Simulation summary

Task: estimate the r2SCAN on r2SCAN+rVV10 geometries result for a surface C atom (bonded to 3 Si, and to C of the adsorbate; level with the adsorbate-free surface's top heavy atom) beside intact adsorbed acetylacetone (enol) on bare 4H-SiC(11-20) (coverage 0.93 per nm²) (remark: at best metastable, as a reacted form is lower).
Answer: Bader charge on C in the ground state -2.10 e and Bader charge of C with the core hole (hole charge included) -2.00 e